r2SCAN run on Au3V [P4/nmm], (110) facet, 6.6 Å thick film (remark: doubtful) finished: surface energy σ = 1.09 J/m^2
r2SCAN run on Zr2W2C3 [R-3m], (11-20) surface, 4.7 Å film finished: surface energy σ = 3.17 J/m^2